Simulation summary

gaseous WBr6, name: tungsten hexabromide
functional: binary-encounter-Bethe (BEB) theory on Hartree-Fock orbitals with an ωB97M-V threshold
remark: not checked against measurements; Hartree-Fock's electronic state may differ from DFT's
maximum of the total ionization cross section σ_ion(E) for electron collisions: 27.1 Å²
peak position of the electron-impact ionization cross section: 64 eV

CH2CH(CH)O adsorbed on Rh(211)
functional: rev-vdW-DF2
remark: this method missed its lab check
ΔE_form with CH4, H2O and H2 gases as the energy reference: 2.91 eV

reaction chd* → cyclo[CH2CHCHCHCHCH]* + H* on Si-terminated tetragonal WSi2(112), chd: 1,3-cyclohexadiene
functional: harmonic transition-state theory on rev-vdW-DF2
remark: this method missed its lab check on barriers
log10(k1/s⁻¹), forward step, T = 200 °C: 0.7
log10(k1/s⁻¹), forward step, T = 300 °C: 3.0
log10(k1/s⁻¹), forward step, T = 400 °C: 4.7
lg(k_rev/s⁻¹) at 300 °C, site-normalised, unit coverages: 2.7
log10 of the reactive sticking coefficient at 300 °C: 0.0

hydrogen-covered silicon (001)-2×1 surface with its in-plane lattice parameter changed by −1.5%, reaction Si3H8(g) + H* → SiH3* + Si2H6(g) (exchange with a surface group; the molecule's Si atom gives one of its own H atoms to the leaving group, and takes the surface's) at a surface Si atom, surface supercell of 2.29 nm²
functional: ωB97M-V//r2SCAN+rVV10
remark: not checked against measurements; a higher saddle may lie on the way
activation barrier from the adsorbed state: 2.04 eV
saddle-point energy relative to the separated reactants: 1.45 eV
reverse reaction barrier relative to the adsorbed product state: 2.13 eV
overall energy barrier including desorption (largest rise from any state to a later one): 2.04 eV

surface reaction Ni(CH2CHCH2)* + H* → Ni* + CH3CHCH2* on the Si-terminated NiSi2(111) surface
functional: harmonic transition-state theory on optB88-vdW//rev-vdW-DF2
remark: the same calculation in rev-vdW-DF2 missed its lab check on barriers; the saddle is only one stage's, and another may be higher; DFT didn't follow the whole path
log10(kf/s⁻¹) at 200 °C, per site at unit coverages: -9.1
log10(kf/s⁻¹) at 300 °C, per site at unit coverages: -5.2
log10(kf/s⁻¹) at 400 °C, per site at unit coverages: -2.4
lg(k_rev/s⁻¹) at 300 °C, site-normalised, unit coverages: -3.3

(0001)-oriented Ru with a (2×2) superstructure of hcp-bound O (one O per four surface Ru atoms), reaction Ru(EtCp)2 → C14H17Ru* + H* (by C-H scission, with the H going to the surface's O; Ru(EtCp)2 = bis(ethylcyclopentadienyl)ruthenium), supercell area of 1.01 nm²
functional: r2SCAN+rVV10
remark: this method missed its lab check on barriers; a higher saddle may lie on the way; the saddle covers only part of the step
ETS − E(separated reactants): -0.81 eV

N + K system (two neutral atoms in free space), spin-polarized (unrestricted), lowest state found
functional: scalar-relativistic r2SCAN
S² expectation value at an internuclear distance of 0.1 Å: 2.00
S² expectation value at an internuclear distance of 0.125 Å: 2.00
S² expectation value at an internuclear distance of 0.15 Å: 2.00
S² expectation value at an internuclear distance of 0.2 Å: 2.00
S² expectation value at an internuclear distance of 0.25 Å: 2.00
S² expectation value at an internuclear distance of 0.3 Å: 2.00

gaseous In(Me-amd), Me-amd: N,N'-dimethylacetamidinato
functional: PBE0-D3(BJ)
molecular dipole moment: 1.99 D
highest occupied molecular orbital (HOMO) energy: -5.61 eV
calculated ΔE_HOMO-LUMO: 4.47 eV
ZPE correction to the electronic energy: 340.9 kJ mol⁻¹
standard molar entropy at 298 K: 413 J/(mol K)
harmonic wavenumber of the most intense infrared absorption: 1588 cm⁻¹

bare RuAl(110), surface Al atom (bonded to 6 Ru and 3 Al, and to C and W of the adsorbate; 0.1 Å below the adsorbate-free surface's top heavy atom) beside intact adsorbed W(CO)6, coverage 1.00 per nm²
functional: r2SCAN on r2SCAN+rVV10 geometries
remark: at best metastable, as a reacted form is lower
ground-state QTAIM charge of Al: 1.95 e
Q_Bader of Al (final state, incl. core-hole charge): 0.53 e

solution reaction H2O2 + Zr(OH)3(OZrF(OH)2) → ZrF(OH)2(OOH) + Zr(OH)4 (solvent: water), 1 M in pure H2O, no dissociation, no explicit solvent waters
functional: DLPNO-CCSD(T)/CBS//B3LYP-D4 plus ωB97M-V/SMD solvation
remark: checked against only a few measurements
reaction free energy at 25 °C: 9.0 kJ mol⁻¹

a-HfO2 with a surface OH coverage of 6.7 per nm², reaction OH* + pyrrole → NC4H4* + H2O, A = 1.19 nm², P = 10 Pa
functional: transition-state theory on HSE06-D3(BJ)//r2SCAN+rVV10
remark: r2SCAN+rVV10 missed its lab check on sticking probabilities; an approximate top, which may be no true saddle; one patch of a glass that a learned potential made
Arrhenius parameter Ea for the rate constant from the adsorbed state at 250 °C: 0.53 eV
log10(k/s⁻¹) from the adsorbed state at 250 °C: 6.5
decadic logarithm of the reverse reaction rate constant, k in s⁻¹, at 250 °C: 11.2
base-10 logarithm of the reactive sticking coefficient, 250 °C: -5.3

bare (110) face of tungsten, reaction HfCl4 → HfCl3* + Cl* at a full inhibitor layer of pentanenitrile (bound by BuCN → C5H8N* + ½ H2; 2.7 per nm²), A = 1.48 nm², P = 10 Pa
functional: transition-state theory on r2SCAN+rVV10
remark: not checked against measurements; from a constrained structure, not a true saddle; the product can fall back, so it assumes a further step that takes 1 s; the top may be a constrained point on the way into the layer; with estimated vibrations
log10 of the net rate per site in s⁻¹ at 150 °C, ignoring competing reactions: -2.2
log10 of the net rate per site in s⁻¹ at 250 °C, ignoring competing reactions: -4.5
log10 of the net rate per site in s⁻¹ at 350 °C, ignoring competing reactions: -6.0

surface reaction NO* → N* + O* on the Si-terminated MnP-type RhSi(011) surface (axes b < a < c)
functional: r2SCAN+rVV10//rev-vdW-DF2
remark: the same calculation in rev-vdW-DF2 missed its lab check
transition-state energy relative to the adsorbed reactant: 0.39 eV

benzaldehyde adsorbed on dried amorphous SiO2, with strained, exposed Si and 1.4 free OH per nm², coverage 0.69 per nm², reacted: its O on 1 Si, 1 of its C on 1 O, inserted into a surface bond, and in the surface 1 Si-O bond opened
functional: ωB97M-V//r2SCAN+rVV10
remark: the same calculation in r2SCAN+rVV10 missed its lab check; one small patch, and a learned potential made the glass; the surface is metastable, as it has a lower form; other products may be lower
reaction energy for chemisorption from the gas, with reaction at the surface (negative = exothermic): -2.11 eV

Al3Ti (I4/mmm), interstitial Ti, Ti-Al dumbbell on Al's site, oriented about ⟨001⟩, D022 structure
functional: DFT (r2SCAN)
relaxation volume in a 108-site supercell: 27.6 Å³

the gas-phase ligand exchange B(CH3)3 + SiH2Cl2 → BCl(CH3)2 + SiH2ClCH3
functional: r2SCAN-D4//ωB97X-D3(BJ)
remark: not checked against measurements
ΔH‡ (298 K, singlet path, vs. separated reactants): 158.3 kJ mol⁻¹

HfO2:Si (6.25 cat%) in the monoclinic P21/c phase, epitaxial constraint: polar phase (001), biaxial strain -1%, orientation of lowest energy for this phase, 1 SQS, Hf30Si2O64
functional: DFT (LDA)
remark: not checked against measurements; the monoclinic phase is strongly distorted
direction-averaged clamped-strain static permittivity: 17.6
static κ normal to the film at fixed strain, long axis out-of-plane, 2-fold axis in-plane: 15.8
mean optical dielectric constant: 4.89
smallest principal component of the clamped static dielectric tensor: 15.4
intermediate principal value of the clamped static dielectric tensor: 16.6
maximum principal static dielectric constant, strain-clamped: 20.8

GaN(0001), with OH on three in four of the top Ga atoms and H2O on the rest, reaction O-H* + SiMe3(NMe2) → O-SiMe3* + HNMe2 (SiMe3(NMe2) = (dimethylamino)trimethylsilane), 1.05 nm² cell
functional: r2SCAN+rVV10
remark: this method missed its lab check on barriers; the polar slab has an unscreened field; the saddle may be that of another motion; the slab has a lower form
Ea from the adsorbed state: 1.27 eV
ETS − E(separated reactants): 0.60 eV

Y–Ti co-doped polar o-phase ZrO2 (Pca2_1) with Y on 6.25% and Ti on 3.12% of cation sites, compensated by vacancies on 1.56% of O sites, unstressed, disorder represented by a single Zr29Y2TiO63 quasirandom cell
functional: DFT (r2SCAN)
remark: not checked against measurements; uncertain, as one strain is very soft
Hill average of the bulk modulus, KH: 188 GPa
polycrystalline shear modulus in the Hill approximation: 94 GPa

interstitial-type H defect near the boundary of non-crystalline HfO2 on non-crystalline SiO2, depth of 0.4 Å in amorphous SiO2 from interface 2, 1 O neighbor(s) in charge state +1, 1 Si neighbor(s) in charge state -1
functional: hybrid DFT (HSE06)
remark: one site in one model; its depth differs with its charge
M_tot (spin) for charge state -1: 0.00 μB
shortest bond distance from the H atom, to a neighbouring Si, charge state -1: 1.451 Å
IAO charge of the H atom, charge state -1: -0.18 e

hexagonal InN, As_In center, charge state +2, free-carrier scattering neglected, defect concentration 1 × 10²⁰ cm⁻³
functional: r2SCAN + T-matrix and Boltzmann transport
remark: this method missed its lab check on dopants that give free carriers
average mass-only phonon-defect scattering rate at 0.5 THz: 0.0024 ns⁻¹
average mass-only phonon-defect scattering rate at 1 THz: 0.038 ns⁻¹
average mass-only phonon-defect scattering rate at 1.5 THz: 0.20 ns⁻¹
average mass-only phonon-defect scattering rate at 2 THz: 0.68 ns⁻¹
average mass-only phonon-defect scattering rate at 3 THz: 7.6 ns⁻¹
average mass-only phonon-defect scattering rate at 4 THz: 17 ns⁻¹

•Ge≡Ge3 defect near the GeO2/Ge(001) interface in model 2, 2.3 Å into the Ge from interface 1, total charge 0, reaction: Ge• + H2 → Ge-H + H
functional: RPBE
remark: one path at one site in one model; the released atom ends up bonded, not free; not checked against measurements
activation energy of the forward reaction: 1.04 eV

the gas-phase ion-pair formation e⁻ + AlMe2(OPh) → AlMe2⁺ + OPh⁻ + e⁻
functional: ωB97M-V//ωB97X-D3(BJ)
remark: not checked against measurements
thermochemical onset at 0 K: 8.23 eV

elementary step SiClF3* + * → SiClF2* + F* on tetragonal MoSi2(112) with Si termination
functional: harmonic transition-state theory on rev-vdW-DF2
remark: this method missed its lab check on barriers; only an estimate, as no saddle converged
log10(k1/s⁻¹), forward step, T = 200 °C: 3.9
log10(k1/s⁻¹), forward step, T = 300 °C: 5.3
log10(k1/s⁻¹), forward step, T = 400 °C: 6.2
lg(k_rev/s⁻¹) at 300 °C, site-normalised, unit coverages: -3.4
log10 of the reactive sticking coefficient at 300 °C: -8.3